DFT (PBE) run on hexagonal Co3 Cu1 (space group P6̄m2, #187) finished: formation energy = 0.07 eV/atom